DFT results

Cl_O in a-In2O3, 4-fold O site, pre-defect In–O distances 2.09/2.14/2.21/2.27 Å; HSE06 (relaxed in HSE06) (remark: a learned potential made the glass; not checked against measurements; one site in one model; a lower form of another sort isn't counted); Fermi level, counted upwards from the conduction band minimum, at which the ion takes two electrons and parts into a neutral O vacancy and a distant ion (charge +1) 0.61 eV
further O atom added to Ru(10-15) with an existing O coverage of 8.9 atoms nm⁻², cell cross-section 1.69 nm^2; rev-vdW-DF2 (remark: this method missed its lab check on clean surfaces; the layer rearranges into a lower form than its reference; the search may have missed a lower arrangement of the layer; the clean surface's cell may differ in width); change in adsorbate binding energy from the clean surface (positive = weakened, negative = strengthened) 1.09 eV